DFT results

r²SCAN run on V4AgAuS8 [Cm] finished: density of states N(E) averaged over approximately EF ± 0.4 eV = 0.577 states/eV per atom, mixing energy relative to V2AuS4 and V2AgS4 in the Imm2 structure = -2.728 meV/atom
GGA-PBEsol run on GeKRbZn [#38], neutral Zn vacancy defect (VZn), 32-atom host supercell finished: calculated highest occupied to lowest unoccupied eigenvalue gap = 0.000 eV
HSE run on AgMgPdPt [#47], neutral Pt vacancy defect (VPt), 32-atom host supercell finished: density of states N(E) averaged over approximately EF ± 0.4 eV = 0.265 states/eV per atom
HSE run on LiEuO2 [Pnma], (100) surface, 16.9 Å film (remark: doubtful) finished: calculated Eg = 2.73 eV
PET-OMAD-S (machine-learned potential) run on AsPdY [#62] finished: wavenumber of the lowest-lying optical phonon at the Brillouin zone centre (negative if imaginary) = 75.27 cm⁻¹
PET-OMat-S (machine-learned potential) run on (100) MoTi4 surface [#87], 3.6 Å slab finished: E_surf = 2.02 J/m2
HSE run on Ge2Hf2NiPt [#8] finished: calculated Eg = 1.05 eV
HISS run on TiW7 [#123] finished: density of states N(E) averaged over approximately EF ± 0.4 eV = 0.331 states/eV per atom
r²SCAN run on Al4As5Ga3P2 [#160], neutral antisite As on the Ga sublattice (AsGa) (site 3 of 3), 56-atom host supercell finished: average outward displacement of the defect's nearest neighbors = 0.140 Å, largest displacement magnitude among host-lattice atoms = 0.196 Å
r²SCAN run on As4GaIn5P2 [#156], neutral As vacancy defect (VAs) (site 2 of 4), 48-atom host supercell finished: calculated highest occupied to lowest unoccupied eigenvalue gap = 0.000 eV
optPBE-vdW run on CdZn2STeSe [I212121] (remark: doubtful: it includes the strain energy of another functional's geometry) finished: mixing energy relative to CdZn2STe2 and CdZn2SSe2 in the C222 structure = 9.542 meV/atom
r²SCAN run on AsSr2 [#139], neutral Sr vacancy defect (VSr) (8-fold site), 30-atom host supercell finished: total spin magnetic moment of the cell = 2 Bohr magnetons, maximum atom-resolved spin moment = 0.082 Bohr magnetons
GGA-PBEsol run on (110) AlCo2W surface [#123], 9.6 Å slab finished: density of states N(E) averaged over approximately EF ± 0.2 eV = 0.785 states/eV per atom
r²SCAN run on Ti3Nb3GeSi2 [P-62m] finished: bulk modulus K = 174 GPa
optB88-vdW run on Ge4LaNi6 [#187] finished: density of states N(E) averaged over approximately EF ± 0.4 eV = 0.597 states/eV per atom
GGA-PBEsol run on PdAuNiSn2 [P3m1], (11-20) surface, 6.6 Å film (remark: doubtful) finished: density of states N(E) averaged over approximately EF ± 0.2 eV = 0.483 states/eV per atom